First-principles data

compound; symmetry; system; theory; surface energy [J/m²]
ordered Mg₀.₅Cd₀.₅Se₀.₅Te₀.₅(112̄0); R3m, #160; film thickness 11.0 Å; HSE06 hybrid DFT; 0.29